Computed values

Formula, Symmetry, Case, Functional, Heat of solution of Ni on Co's site [eV], Heat of solution of Ni on Co's site at saturation [eV], Change of volume by one atom of Ni on Co's site [Å³]
Y12Co6Ge, Im-3, dilute Ni solute, r2SCAN, -0.81, 0.01, -0.1